Computed values

| compound | space group | method | result |
|---|---|---|---|
| Hf3Co2Pd | P4/mmm | DFT (r2SCAN) | elastic constant (C11) 224 GPa; elastic constant (C12) 97.4 GPa; elastic constant (C13) 124 GPa; elastic constant (C33) 238 GPa; elastic constant (C44) 66.5 GPa; elastic constant (C66) 64.1 GPa |
| SnHgTl2Se4 | #121 | r²SCAN+rVV10 | elastic constant (C11) 47.6 GPa; elastic constant (C12) 20.4 GPa; elastic constant (C13) 19.0 GPa; elastic constant (C33) 72.6 GPa; elastic constant (C44) 13.0 GPa; elastic constant (C66) 13.0 GPa |
| SnZnF4 | #2 | DFT (r2SCAN) | elastic constant (C24) 8.1 GPa; elastic constant (C25) 7.1 GPa; elastic constant (C26) 5.5 GPa; elastic constant (C34) 1.9 GPa; elastic constant (C35) 14.6 GPa; elastic constant (C36) 1.6 GPa |
| Sr2CuGaO3S | P4/nmm | DFT (r2SCAN) | elastic constant (C11) 182 GPa; elastic constant (C12) 95.7 GPa; elastic constant (C13) 61.8 GPa; elastic constant (C33) 148 GPa; elastic constant (C44) 60.1 GPa; elastic constant (C66) 82.8 GPa |
| Ca2HfZrP4 | P2/m | DFT (r2SCAN) | elastic constant (C44) 71.4 GPa; elastic constant (C55) 70.8 GPa; elastic constant (C66) 62.6 GPa; elastic constant (C15) -20.6 GPa; elastic constant (C25) 20.7 GPa; elastic constant (C35) 0.0 GPa |
| InSiS3 | #162 | r²SCAN+rVV10 | elastic constant (C11) 130 GPa; elastic constant (C12) 39.8 GPa; elastic constant (C13) 8.4 GPa; elastic constant (C33) 32.7 GPa; elastic constant (C44) 6.7 GPa; elastic constant (C15) 2.0 GPa |
| PtFeSr4O8 | #65 | r²SCAN+U | elastic constant (C11) 202 GPa; elastic constant (C12) 67.7 GPa; elastic constant (C13) 78.6 GPa; elastic constant (C22) 226 GPa; elastic constant (C23) 69.2 GPa; elastic constant (C33) 202 GPa |
| GaBa12Si3S20 | #6 | r²SCAN+rVV10 | elastic constant (C44) 23.1 GPa; elastic constant (C55) 20.3 GPa; elastic constant (C66) 25.4 GPa; elastic constant (C15) 1.6 GPa; elastic constant (C25) 0.3 GPa; elastic constant (C35) 1.3 GPa |